Computed values

At the DFT (r2SCAN) level, a neutral Nb vacancy (site 1 of 2) in Nb4AlC2As [P-6m2] (32-atom cell) shows an average outward displacement of the defect's nearest neighbors of 0.000 Å and a largest displacement of a host atom of 0.092 Å.